With DFT-PBEsol, we obtain for Ge<sub>3</sub>HfO<sub>8</sub> (space group Cmmm) ((001) in-plane biaxial strain of -3.6%, no out-of-plane cell relaxation) an energy difference ΔE with respect to the unstrained lattice of 45.38 meV atom⁻¹ and a mean in-plane stress (negative in compression) of -21.15 GPa.
Calculations on Ni3Cu3Sn2 (space group Amm2) (+1.2% biaxial strain in the (001) plane) with MACE-MPA-0 (machine-learned potential) yield an energy difference ΔE with respect to the unstrained lattice of 2.271 meV atom⁻¹ and a mean in-plane stress (negative in compression) of 2.181 GPa.